DFT results

| Formula | Symmetry | System | Method | Remark | Axial hyperfine parameter b of copper-63 (A∥ = a_iso + 2b) [MHz] |
|---|---|---|---|---|---|
| ZnO | - | Cu_Zn, charge 0, spin 1/2, about Cs symmetry, nucleus: Cu with 4 O at 1.89 to 2.01 Å, part of the defect and with the most spin | DFT-HSE06 | transition-metal guests' couplings missed their lab check; its structure isn't quite that of the measured centre; the orbital term is left out, and may be large | 305 |
| α-quartz SiO2 | P3221 | C_O-Cu_i associate, charge +1, spin 1, about C1 symmetry, nucleus: Cu with 1 C at 1.90 Å and 3 O at 2.05 to 2.11 Å, part of the defect, 1.9 Å from the atom with the most spin | PBEsol on HSE06 geometries | transition-metal guests' couplings missed their lab check; the ground state is unsure; the orbital term is left out, and may be large | 73.3 |
| rutile TiO2 | - | Cu_Ti, charge -2, spin 1/2, about C2h symmetry, nucleus: Cu with 6 O at 1.97 to 2.10 Å, part of the defect and with the most spin | DFT-HSE06 | transition-metal guests' couplings missed their lab check; the orbital term is left out, and may be large | 292 |
| c-In2O3 | - | Cu_In, charge +1, spin 3/2, on the In site with 6 O at a mean 2.18 Å, about C1 symmetry, nucleus: Cu with 6 O at 1.99 to 2.08 Å, part of the defect and with the most spin | DFT-HSE06 | transition-metal guests' couplings missed their lab check; the ground state is unsure; the orbital term is left out, and may be large | -14.9 |